| formula | space group | case | theory | remark | highest phonon wavenumber at q = 0 (without LO–TO splitting) [1/cm] |
|---|---|---|---|---|---|
| monoclinic Al3GaSb3As | #6 | - | PET-OMAD-S (machine-learned potential) | without LO-TO splitting | 344 |
| Ga2Te2BrI | Cm | on the lattice of Al2Te2BrI | PET-OMat-S+D3(BJ) (machine-learned potential) | without LO-TO splitting | 274 |
| tetragonal CdRu2Hf | #123 | - | GGA-PBEsol | without LO-TO splitting | 233 |
| stannite ZnCu2GeSe4 | - | - | SOGGA | without LO-TO splitting | 265 |
| tetragonal Al2AuBaGe | #107 | - | GGA-PBEsol | without LO-TO splitting | 281 |
| tetragonal SnInCu | #129 | - | BEEF-vdW | without LO-TO splitting | 146 |
| trigonal PtHf3S3Se5 | #156 | (0001) biaxial strain, ε = -2% | rVV10 | without LO-TO splitting | 315 |
| triclinic Hg2AsI2 | #2 | 2 GPa | rVV10 | without LO-TO splitting | 232 |